We ran HSE12s on Si substituting for Ga (site 2 of 3) in Ba2Au3Ga4Ge [C222] (1 in 12) and found that its mean density of states in a window of roughly ±0.4 eV centred on EF is 0.415 states/eV per atom. We ran HSE06 on Mg substituting for Hf in Hf2Ge [I4/mcm] (1 in 16) and found that its mean density of states in a window of roughly ±0.4 eV centred on EF is 0.398 states/eV per atom. When a V_Pd⁰ center (next to 7 Ag, 1 Mg and 4 Pd) in MgPd6Ag5 [#12] (calculated in a cell of 36 atoms) is calculated with HSE06, the mean density of states in a window of roughly ±0.4 eV centred on EF is 0.259 states/eV per atom. We ran HSEsol on a V_Cu⁰ center in Sc4IrNiCu2 [#166] (calculated in a cell of 32 atoms) and found that its mean density of states in a window of roughly ±0.4 eV centred on EF is 0.536 states/eV per atom. We ran r²SCAN+rVV10 on Rh3NiB2 [C2/m] and found that its mean density of states in a window of roughly ±0.4 eV centred on EF is 0.572 states/eV per atom. When a V_Cr⁰ center in Ta4WCr [#123] (calculated in a cell of 24 atoms) is calculated with r²SCAN+rVV10, the mean density of states in a window of roughly ±0.4 eV centred on EF is 0.962 states/eV per atom. We ran LDA on Ru4Co7Ni [#156] and found that its mean density of states in a window of roughly ±0.4 eV centred on EF is 1.196 states/eV per atom, its spin polarisation in the vicinity of the Fermi level is -20.23 % and its highest spin magnetic moment among all atomic sites is 1.748 Bohr magnetons. When a Se_S⁰ center (next to 1 Hf and 2 Pt) in HfPt3S2Se6 [#8] (calculated in a cell of 24 atoms) is calculated with rVV10 (remark: doubtful: it relaxed to a cell whose proportions differ from the given one's by over 8%), the mean density of states in a window of roughly ±0.4 eV centred on EF is 0.191 states/eV per atom. We ran v2-sregTM on a Zn_In center in Mg2InGa [#123] (doped with 25% zinc) and found that its mean density of states in a window of roughly ±0.4 eV centred on EF is 0.342 states/eV per atom. When CaMgY2Au4 [#166] is calculated with PBEsol, the mean density of states in a window of roughly ±0.4 eV centred on EF is 0.542 states/eV per atom. When an Al_i⁰ center in MoAl12 [#204] (calculated in a cell of 52 atoms) is calculated with r²SCAN+SOC (remark: doubtful), the mean density of states in a window of roughly ±0.4 eV centred on EF is 0.300 states/eV per atom. We ran LDA on Au substituting for Pd (site 2 of 2) in NaPd3Ge2 [Imma] (1 in 18) and found that its mean density of states in a window of roughly ±0.4 eV centred on EF is 0.252 states/eV per atom. We ran HSEsol on a neutral C vacancy in Hf4CN3 [P4/mmm] (32-atom cell) and found that its mean density of states in a window of roughly ±0.4 eV centred on EF is 0.238 states/eV per atom. When a Vac_Te⁰ center (site 1 of 4) in VPt3Te8 [#164] (calculated in a cell of 36 atoms) is calculated with LDA, the mean density of states in a window of roughly ±0.4 eV centred on EF is 0.512 states/eV per atom, the spin polarisation in the vicinity of the Fermi level is 37.01 %, the net magnetic moment of the simulation cell (spin only) is 5.923 Bohr magnetons and the highest spin magnetic moment among all atomic sites is 1.880 Bohr magnetons. When Nb2MoCrN4 [Pm] is calculated with r²SCAN+rVV10, the mean density of states in a window of roughly ±0.4 eV centred on EF is 0.279 states/eV per atom and the highest spin magnetic moment among all atomic sites is 2.380 Bohr magnetons. When YLuInSc3Pd6 [#44] is calculated with PBEsol, the mean density of states in a window of roughly ±0.4 eV centred on EF is 0.591 states/eV per atom, the polycrystalline shear modulus in the Voigt-Reuss-Hill approximation is 37.37 GPa, the Young's modulus E in the Hill approximation is 101.4 GPa, the max. Γ phonon freq. (computed cell) is 230.3 1/cm, the ΔH_mix relative to YLu2Sc3Pd6 (Immm) and YIn2Sc3Pd6 (Immm) is 9.292 meV atom⁻¹ and the Poisson's ratio (Hill) is 0.357. When Cr-site vanadium in CrCu7 [#225] (on 1 of 4 sublattice sites) is calculated with PBEsol, the mean density of states in a window of roughly ±0.4 eV centred on EF is 0.452 states/eV per atom, the spin polarisation in the vicinity of the Fermi level is 12.23 %, the net magnetic moment of the simulation cell (spin only) is 14.88 Bohr magnetons and the highest spin magnetic moment among all atomic sites is 3.264 Bohr magnetons. When a H_O center in anti-ThCr2Si2-type La2BiO2 (on 1 of 10 sublattice sites) is calculated with LDA, the mean density of states in a window of roughly ±0.4 eV centred on EF is 0.174 states/eV per atom. We ran PBEsol on a Vac_Se⁰ center (3-fold site) in YVOSe2 [#12] (calculated in a cell of 30 atoms) and found that its mean density of states in a window of roughly ±0.4 eV centred on EF is 0.550 states/eV per atom, its spin polarisation in the vicinity of the Fermi level is 87.12 %, its net magnetic moment of the simulation cell (spin only) is 14 Bohr magnetons and its highest spin magnetic moment among all atomic sites is 1.929 Bohr magnetons. We ran HSE06 on a W_V center in HfVGa [#74] (on 1 of 12 sublattice sites) and found that its mean density of states in a window of roughly ±0.4 eV centred on EF is 0.666 states/eV per atom. When a N_C center (site 6 of 8) in Si3C4 [#44] (doped with 6.25% nitrogen) is calculated with OFR2, the mean density of states in a window of roughly ±0.4 eV centred on EF is 0.096 states/eV per atom. We ran rMS-RPBEl on Ti2Sn [#194] (remark: doubtful: the average over energy may be far from the value at the Fermi level itself, and can even change the other way) and found that its mean density of states in a window of roughly ±0.4 eV centred on EF is 0.838 states/eV per atom. When a Ge_Al center in BaCuZnAl [#160] (on 1 of 8 sublattice sites) is calculated with N12, the mean density of states in a window of roughly ±0.4 eV centred on EF is 0.530 states/eV per atom. When Sn5Ge3Si4 [Pm] is calculated with r²SCAN+SOC, the mean density of states in a window of roughly ±0.4 eV centred on EF is 0.078 states/eV per atom. When a Zr_Nb center in TiNbWO8 [#38] (on 1 of 4 sublattice sites) is calculated with PBEsol (remark: doubtful: two programs disagree under PBEsol), the mean density of states in a window of roughly ±0.4 eV centred on EF is 0.486 states/eV per atom, the net magnetic moment of the simulation cell (spin only) is 4.454 Bohr magnetons and the highest spin magnetic moment among all atomic sites is 0.513 Bohr magnetons. We ran PBEsol on a Cd_Pd center (site 2 of 2) in Zr8RhPd3 [#123] (on 1 of 12 sublattice sites) and found that its mean density of states in a window of roughly ±0.4 eV centred on EF is 0.768 states/eV per atom. When Pd9Au2Ag [#123] is calculated with HSE06, the mean density of states in a window of roughly ±0.4 eV centred on EF is 0.761 states/eV per atom. We ran HSE06 on HfFeGe [#129] (remark: doubtful: the average over energy may be far from the value at the Fermi level itself, and can even change the other way) and found that its mean density of states in a window of roughly ±0.4 eV centred on EF is 0.378 states/eV per atom. We ran PBEsol on a C_i⁰ center in Ti4Ir3 [#176] (calculated in a cell of 28 atoms) and found that its mean density of states in a window of roughly ±0.4 eV centred on EF is 0.742 states/eV per atom. We ran LDA on a Ga_Ni center in γ-Ni (on 1 of 27 sublattice sites) and found that its mean density of states in a window of roughly ±0.4 eV centred on EF is 1.487 states/eV per atom, its spin polarisation in the vicinity of the Fermi level is -54.38 %, its net magnetic moment of the simulation cell (spin only) is 14.46 Bohr magnetons and its highest spin magnetic moment among all atomic sites is 0.638 Bohr magnetons. When Mg5Zr4 [#139] is calculated with optB88-vdW, the mean density of states in a window of roughly ±0.4 eV centred on EF is 0.850 states/eV per atom. We ran r²SCAN+D3(BJ)-ATM on an I_Te center (site 3 of 6) in a sheet of SnSb3Te6 (on 1 of 12 sublattice sites) (remark: doubtful) and found that its mean density of states in a window of roughly ±0.4 eV centred on EF is 0.329 states/eV per atom.